First-principles data

Formula, System, Theory, Remark, Si–Cl_mol distance at the attacked Si [angstrom]
silicon-rich amorphous SiN:H network in which H makes up 13% of the atoms (Si52N56H16 cell), "reaction Si-H + HCl → Si-Cl + H2 of one molecule with one Si-H bond, at one 1.49 Å bond picked as typical, with the attacked Si bonded to 1 H, 1 N and 2 Si, and the leaving H to 1 Si, in the product", r2SCAN+rVV10, the glass is a bond-switching model, 2.10